Simulation summary

Task: estimate the PBEsol result for Ge1 Mg1 N2 (R-3m) (+1% [1-100] uniaxial strain).
Answer: elastic strain energy 1.054 meV per atom and uniaxial stress (tension positive) 3.996 GPa

Q: What does r2SCAN give for O12 Se3 W1 (C2) (+1% [001] uniaxial strain)?
A: The elastic strain energy is 0.624 meV per atom and the uniaxial stress (tension positive) is 2.421 GPa.

Q: What does MACE-MPA-0 (machine-learned potential) give for Cu2 Ge1 O4 (C2/c) ((110) in-plane biaxial strain of -1.5%) (remark: doubtful: it relaxed to a cell whose proportions differ from the given one's by over 8%)?
A: The elastic strain energy is 1.875 meV per atom and the mean in-plane stress σ∥ (positive = tensile) is -1.641 GPa.

Q: What does AM05 give for La2 O6 Sc1 Y1 (P-6m2) (-3% [0001] uniaxial strain)?
A: The elastic strain energy is 17.63 meV per atom and the uniaxial stress (tension positive) is -9.644 GPa.